At the HSE06 ΔSCF on r²SCAN+rVV10 geometries level, an N atom (bonded to 2 C and Zr; one of 4 alike) of gaseous tetrakis(dimethylamido)zirconium (Zr(NMe2)4) (molecule in vacuo) (remark: its lab check passed, but lacked some of these elements) shows a core-level N 1s binding energy (from the vacuum level, calibrated to one measured line) of 402.87 eV and a core-level N 1s binding-energy shift (relative to N bonded to 3 H in gaseous NH3) of -2.65 eV.
At the r²SCAN level, an O atom (bonded to 1 In and 3 Zn; 3.52 Å from the defect) at an O vacancy holding one H (charge -1; as H on metal; the missing O was bonded to 1 In and 3 Zn; nearest metals Zn at 1.5 Å, Zn at 2.0 Å, Zn at 2.1 Å, In at 2.1 Å and In at 3.5 Å) in amorphous indium-zinc oxide (1:3 In:Zn) (remark: such values missed their lab check; a learned potential made the glass; it may ionize in a larger cell; metals trap two of the electrons, and in HSE06 such forms are almost never as stable as charge +1) shows a quadrupole coupling C_Q of ¹⁷O of -1.26 MHz and a field-gradient asymmetry η of 0.13.
According to optB88-vdW//r²SCAN+rVV10, the reaction CoCp(CO)2 → Co(C5H5)(CO)* + CO* (CoCp(CO)2 = dicarbonyl(cyclopentadienyl)cobalt) at a full inhibitor layer of butanethiol (bound by BuSH → C4H9S* + ½ H2; 5.7 per nm²), less one molecule per cell, on bare Ru(0001) (1.57 nm² cell) (remark: not checked against measurements; its electronic state is in doubt; the inhibitors move aside, over an unknown barrier; the top may be a constrained point on the way into the layer) has a transition-state energy (relative to the separated reactants) of 0.56 eV.
At the transition-state theory on r²SCAN+rVV10 level, the reaction [C2H3O2]* + MoOF4 → F* + [C2H3O2]MoOF3* at a full inhibitor layer of acetic acid (bound by AcOH → C2H3O2* + ½ H2; 5.6 per nm²) on pristine (100) surface of TiN (lateral cell area 1.78 nm², under 10 Pa of gas) (remark: not checked against measurements; each molecule is taken to wait as the bound ion; its electronic state is in doubt; the adsorbed precursor is ionized, so this holds only at about one per cell; with estimated vibrations) shows a Arrhenius activation energy of the reaction from the adsorbed state (400 °C) of 0.61 eV, a log10 of the prefactor of the reaction from the adsorbed state in s⁻¹ (400 °C) of 10.8, a log10 of the rate constant of the reaction from the adsorbed state in s⁻¹ (400 °C) of 6.2 and a log10 of the forward rate per site in s⁻¹, ignoring the reverse reaction (400 °C) of 3.6.
According to transition-state theory with Eckart tunneling on ωB97M-V//ωB97X-D3(BJ), the vapor-phase conversion of GeH4 and SiH2Cl2 into GeH3Cl and SiH3Cl by exchange of ligands (remark: not checked against measurements) has a log10 of the reaction probability per collision (100 °C, high-pressure limit) of -29.6, a log10 of the reaction probability per collision (200 °C, high-pressure limit) of -24.0, a log10 of the reaction probability per collision (300 °C, high-pressure limit) of -20.4 and a log10 of the reaction probability per collision (400 °C, high-pressure limit) of -17.8.
At the r²SCAN-D4//ωB97X-D3(BJ) level, the gas-phase ion-pair formation e⁻ + ZrCl4(py) → ZrCl4⁻ + pyridine⁺ + e⁻ (py: pyridine) (remark: not checked against measurements) shows a thermochemical threshold energy at 0 K of 8.24 eV.
According to r²SCAN+rVV10, gadolinium and tantalum co-doped tetragonal-phase ZrO2 (P42/nmc), at 3.12% and 3.12% of cation sites, respectively (relaxed lattice parameters and positions (zero stress), one Zr30GdTaO64 SQS, no configurational averaging) has an effective coordination number of O of 3.3 and a mean bond length of O of 2.151 Å.
At the ωB97M-V without VV10//ωB97X-D3(BJ) level, gaseous InMeCl2 (name: dichloro(methyl)indium) (remark: not checked against measurements) shows a mean static electronic polarizability of 11.5 Å³.
At the harmonic transition-state theory on optB88-vdW//rev-vdW-DF2 level, the elementary step H2O(ads) + Cl(ads) → HCl(ads) + OH(ads) on θ-CuAl2(001) with Al termination (remark: the same calculation in rev-vdW-DF2 missed its lab check on barriers; a lower minimum lies just before the saddle) shows a log10 of the forward rate constant in s⁻¹ (200 °C, per site at unit coverages) of 6.7, a log10 of the forward rate constant in s⁻¹ (300 °C, per site at unit coverages) of 7.5 and a log10 of the forward rate constant in s⁻¹ (400 °C, per site at unit coverages) of 8.1.
At the B3LYP-D4/C-PCM level, the first transition state in the aqueous oxidation of the Ge-Ge bond of GeF3-GeH3 (a cluster model of germanium) by H2O2 (3 further explicit waters, etchant at 1 mol/L, multistep oxidation; at this point: Ge-O forms, Ge-Ge breaks and H transfer) shows a Ge-Ge distance (bond to the leaving group) of 2.480 Å and a magnitude of the imaginary frequency of 46 cm-1.
According to r²SCAN, a freestanding 0.67 nm thick membrane with (111) surface orientation, made of cubic Ir [Fm-3m, cubic] (slab of 3 atomic layers, ordered H adlayer (7.8 atoms/nm²) on the top surface) (remark: this method missed its lab check on elements' work functions) has a work function (mean of the top and bottom faces) of 5.41 eV.
According to RPBE, atomic S adsorbed on bare RuAl(110) (coverage 1.00 per nm²) (remark: the same calculation in r2SCAN+rVV10 missed its lab check) has an adsorption energy (negative if bound) of -4.84 eV.
According to r²SCAN-D4//ωB97X-D3(BJ), the gas-phase dissociation GaMe3(OMe2) → GaMe3 + Me2O (remark: not checked against measurements) has a bond dissociation energy at 0 K of 0.54 eV.
At the r²SCAN level, an O atom (bonded to 2 Ga and 1 Zn; 3.85 Å from the defect) at an O vacancy holding one H (charge +1; as H on metal; the missing O was bonded to 1 In, 1 Ga and 1 Zn; nearest metals Zn at 1.8 Å, In at 2.2 Å, Ga at 2.7 Å, Zn at 3.3 Å and Zn at 3.7 Å) in amorphous phase of In-Ga-Zn-O with 1:3:2 cation stoichiometry (remark: not checked against measurements; a learned potential made the glass; without the cell's charged background, about 0.2 eV higher per unit of positive charge; with the core hole its sign may differ) shows an initial-state O 1s binding-energy shift (relative to its element's mean in the defect-free film) of 0.18 eV and an initial-state O 1s binding-energy shift (relative to the same atom without the defect) of -0.04 eV.
According to r²SCAN+rVV10, interstitial Mo in ZnTe [F-43m] (remark: this charge state isn't settled) has a Bader charge of the Mo atom (defect charge +2) of 0.72 e.
At the r²SCAN level, the 14 O atoms (those within 4 Å of the defect) at an O vacancy (charge +2; the missing O was bonded to 3 In and 1 Ga; nearest metals In at 2.2 Å, Ga at 2.3 Å, In at 2.3 Å, In at 2.8 Å and Ga at 3.1 Å) in amorphous indium-gallium oxide (3:1 In:Ga) (remark: not checked against measurements; a learned potential made the glass; without the cell's charged background, about 0.2 eV higher per unit of positive charge) shows a mean initial-state O 1s binding-energy shift (relative to the same atoms without the defect) of 0.27 eV.
According to PBE0-D3(BJ), the gas-phase reaction SiMe3(CH2SiMe3) → SiMe3 + CH2SiMe3 has a bond dissociation enthalpy at 298 K of 370.7 kJ/mol and a reaction entropy at 298 K and 1 bar of 208 J/(mol K).
At the PBEsol on r²SCAN+rVV10 geometries level, tetragonal-phase (P4mm) BaTiO3(001) with RuO2-terminated SrRuO3(001) top and bottom contacts shorted together (17 cation planes thick, ending in BaO, cubic perovskite SrRuO3 strained to fit the film, abrupt single-domain model, with Pb in place of all the outermost cations at its top interface, polarized away from the top interface) (remark: the same calculation in HSE06 missed its lab check; a band edge is near the Fermi level in r2SCAN+rVV10, so carriers may spill into the film) shows an electron barrier (interface that the polarization points away from) of 0.65 eV, an electron barrier (interface that the polarization points toward) of 0.04 eV, a hole barrier (interface that the polarization points away from) of 1.15 eV and a hole barrier (interface that the polarization points toward) of 1.77 eV.
According to HSE06-D3(BJ)//r²SCAN+rVV10, the etch step (*Si)2(*SiH)Si(OH) + HBr(g) → (*Si)2(*SiH)SiBr + H2O(g) (HBr replacing OH) on Si(100)-(2×1) with mixed OH/H termination, one OH and one H on every dimer, all OH on a common side of the row (lateral cell area of 1.18 nm²) (remark: not checked against measurements) has an adsorption energy before reaction (negative if bound) of -0.51 eV, a reaction energy (from the separated reactants to the separated products) of -0.43 eV, a reaction energy (from the separated reactants to the adsorbed products, before desorption) of -0.77 eV and a desorption energy of the gaseous product of 0.34 eV.
According to r²SCAN+rVV10//rev-vdW-DF2, the dissociation of adsorbed SiHN(CH3)2 into adsorbed N(CH3)2 and SiH on Si-terminated ZrSi2(021) (lattice parameters c < a < b) (remark: the same calculation in rev-vdW-DF2 missed its lab check) has an activation barrier from the adsorbed reactant of 0.43 eV.
According to r²SCAN+rVV10, a surface Al atom (bonded to 6 Ni and 2 Al, and to Cl of the adsorbate; 0.2 Å above the adsorbate-free surface's top heavy atom; one of 2 alike) beside intact adsorbed GaCl3 on bare, unpassivated (110) NiAl (coverage 1.08 × 10¹⁴ cm⁻²) (remark: at best metastable, as a reacted form is lower) has a shortest bond length Al-Ni of 2.50 Å, a longest bond length Al-Ni of 2.68 Å, a shortest bond length Al-Al of 2.89 Å, a longest bond length Al-Al of 2.90 Å and a bond length Al-Cl (to the adsorbate) of 2.36 Å.
At the DD-r²SCAN level, Nb substituting for Si in beta-Si3N4 (total magnetization (μB): 1 for q = 0, 2 for q = -1) (remark: such barriers missed their lab check, and real ones can be far lower) shows a Marcus capture barrier (electron capture at charge 0) of 0.86 eV.
According to PBEsol on r²SCAN geometries, an extra Bi atom in amorphous Al2O3 (charge -1, Fermi level at mid-gap, mean over cells' lowest sites) (remark: not checked against measurements; a learned potential made the glass) has a solution energy (against bulk Bi) of 4.22 eV and a solution energy (against a free Bi atom) of 1.32 eV.
At the PBEsol on HSE06 geometries level, an interstitial N atom in 3C-SiC [F-43m, cubic] (3C polytype, charge 0, spin 1/2, about C2v symmetry, nucleus: Si with 4 C at 1.88 to 1.89 Å, 3.1 Å from the atom with the most spin, mean of 2 alike) (remark: the isotropic part lacks core polarization) shows an isotropic ²⁹Si hyperfine coupling a of -7.07 MHz and an axial ²⁹Si hyperfine coupling b (A∥ = a + 2b) of -0.54 MHz.
At the rev-vdW-DF2 level, Si-terminated tetragonal MoSi2(112) with one Mo atom 5.0 Å below the surface replaced by Ru (remark: this method missed its lab check on pure metals) shows a substitution energy (Ru taken from solid Ru, Mo returned to solid Mo) of 0.07 eV.
According to r²SCAN+rVV10, Ca/Ti co-substituted wurtzite AlN with cation-site fractions of 8.33% Ca and 8.33% Ti (film orientation (0001), +2% biaxial strain, Al40Ca4Ti4N48 simulation cell, one quasi-random structure) has an effective coordination number of N of 3.7 and a mean bond length of N of 1.921 Å.
At the HISS level, the N_O defect in amorphous InGaZnO4 with a low mass density of 4.75 g cm⁻³ (at an O site with original bond lengths of 1.95, 2.00 and 2.05 Å (Zn–O) and 2.06 Å (In–O)) (remark: a learned potential made the glass; not checked against measurements, and a related check on crystals missed; a single hole may be bound too weakly; one site in one model) shows a transition level below conduction band (+1/0) of 1.19 eV, a transition level below conduction band (0/-1) of 1.18 eV, a transition level above valence band (+1/0) of 2.27 eV and a transition level above valence band (0/-1) of 2.28 eV.
According to harmonic transition-state theory on optB88-vdW//rev-vdW-DF2, the reaction SiF* → F* + Si* on Si-terminated IrSi(011) (axes b < a < c) (remark: the same calculation in rev-vdW-DF2 missed its lab check on barriers) has a log10 of the forward rate constant in s⁻¹ (200 °C) of 7.0, a log10 of the forward rate constant in s⁻¹ (300 °C) of 8.0, a log10 of the forward rate constant in s⁻¹ (400 °C) of 8.7 and a log10 of the backward rate constant in s⁻¹ (300 °C, per site at unit coverages) of 6.3.
At the r²SCAN+rVV10 level, the band of the bend of OH bonded to Hf (3 modes per cell) on (-111) facet of monoclinic HfO2 hydroxylated to 2.3 terminal and 2.3 bridging OH sites per nm² (lateral cell size 1.3 nm²) (remark: not checked against measurements) shows an infrared intensity (per cell, field normal to the surface) of 87 km/mol.
According to r²SCAN, an interstitial Mo atom in organosilicate glass (SiCOH) with CH3:Si = 1:1 (in charge state +2, EF = (E_VBM + E_CBM)/2, averaged over the most favourable site per cell) (remark: not checked against measurements; the glass is a bond-switching model) has a solution energy (against bulk Mo) of 6.01 eV and a solution energy (against a free Mo atom) of 0.40 eV.
According to ωB97M-V//PBE0-D3(BJ), the gas-phase reaction W2O4Cl4 → 2 WO2Cl2 (remark: not checked against measurements) has a dissociation enthalpy at 298 K of 60.2 kJ/mol.
According to rev-vdW-DF2//r²SCAN+rVV10, the reaction H2O(g) → O(surface) + H2(g) on clean W(110) surface after uptake of 4.7 O atoms/nm² (lateral cell area of 0.85 nm²) (remark: r2SCAN+rVV10 missed its lab check) has a mean reaction energy (from zero up to this coverage) of -1.93 eV.